Computed values

With r²SCAN+U, we obtain for WSi2O6 [I-42m] a magnetic moment per atom of 0.00 μB/atom.